First-principles data

Formula & Space group & Case & Method & Result \\
\hline
SnPbSi₂Te₆ & P312 & - & r2SCAN+rVV10 & cell parameter a 7.179 Å; c lattice constant 7.332 Å; D_calc 5.823 g/cc; nearest-neighbor distance averaged over all atoms 2.598 Å \\
K₂HfH₆ (potassium hafnium hydride) & P-62m & (0001) plane strained biaxially by +1.5% & r2SCAN & cell parameter a 6.412 Å; c lattice constant 3.249 Å; D_calc 3.771 g/cc; nearest-neighbor distance averaged over all atoms 2.152 Å; minimum first-shell coordination distance d_min of K 2.689 Å; longest K–neighbour distance in the first coordination sphere 2.761 Å \\